Computed values

1. Ta2NbPS10 (Pmm2), at a pressure of 1.5 GPa: CHGNet 0.3.0 (machine-learned potential) (remark: doubtful: the cells may differ in a second way, such as a distortion that only some of them made, so their differences needn't come from the stated change) mean atomic volume 22.1 A^3/atom
2. ordered Cd0.5Zn0.5Se0.5Te0.5 (R3m): DFT-r2SCAN (remark: without LO-TO splitting) ω_max(Γ) 204 cm-1
3. ScInN2 (R-3m): mBJ conduction-band effective mass 0.86 mₑ
4. SnSiN2O (Cc): MACE-MPA-0 (machine-learned potential) G_VRH 44.12 GPa, Young's modulus (Voigt–Reuss–Hill average) 109.5 GPa, Poisson's ratio from the Hill-averaged bulk and shear moduli 0.240, longitudinal wave velocity of the polycrystalline aggregate 5.599 km s⁻¹, transverse acoustic velocity vT in polycrystalline form 3.273 km s⁻¹, elastic Debye temperature θD 434.4 K
5. VCo2NiSi2 (P21/m), [001] axis strained uniaxially by +0.5%: DFT-PBEsol lattice parameter along the a axis 5.516 angstrom, unit cell dimension b 3.539 angstrom, lattice parameter c 6.907 angstrom, ρ_calc 6.987 g/cm3, average nearest-neighbor distance ⟨dNN⟩ 2.290 angstrom, minimum distance from Co to its nearest neighbors 2.207 angstrom
6. Li2RhGaO4 (P-3m1): SCAN mean atomic volume 11.2 A^3/atom
7. In2GaAlO6 (Cm), -3.6% biaxial strain in the (100) plane: DFT-PBEsol E_strain 20.13 meV/atom, direction-averaged in-plane stress σip (positive for tension) -7.710 GPa
8. Sc5InN6 (C2/m), +3% biaxial strain in the (001) plane: DFT-PBEsol (remark: doubtful) E_strain 23.97 meV/atom